First-principles data

tetragonal AmRb2P4O12 (space group No. 82) by HSE06 -> calculated energy gap 2.05 eV